At the MACE-MPA-0 (machine-learned potential) level, YInO3 (P63/mmc) shows a heat of formation of -2.70 eV/atom.
At the AM05 level, rhombohedral CdSc2O (R-3m) (remark: doubtful: it includes the strain energy of another functional's geometry) shows a heat of formation of -1.66 eV/atom.